First-principles data

formula	space group	functional	result
BaNi2P2	I4/mmm	r²SCAN	real part of the dielectric constant at a wavelength of 633 nm -0.66; Im(ε) at 633 nm 5.5
Na4GeS4	P-421c	r²SCAN	average Bader volume of Na 10.1 Å3; average Bader volume of Ge 13.0 Å3; average Bader volume of S 37.5 Å3
VMnCo2	P4/mmm	r²SCAN	unscreened intraband plasma energy 4.02 eV; minimum principal-axis bare plasma energy ħω_p,min 3.89 eV; energy of the lowest plasmon mode 12.65 eV; solar absorptance of an opaque sample 39 %; visible light transmittance of a 10 nm film 12 %; hyperbolic bandwidth 0.00 eV
GaCrVO6	P42nm	HSE06	largest magnitude of the magnetisation integrated over one Cr-centred atomic sphere 1.73 μ_B